{"compound": "TiN (titanium(III) nitride)", "space_group": "#225", "system": "in biaxial tension in (100), equal strains in the plane, free along its normal", "method": "DFT (r2SCAN)", "separation of the titanium–nitrogen neighbours most extended by the load when biaxially strained by 0% [angstrom]": 2.116, "separation of the titanium–nitrogen neighbours most extended by the load when biaxially strained by 0.8% [angstrom]": 2.133, "separation of the titanium–nitrogen neighbours most extended by the load when biaxially strained by 2% [angstrom]": 2.158, "separation of the titanium–nitrogen neighbours most extended by the load when biaxially strained by 4% [angstrom]": 2.200}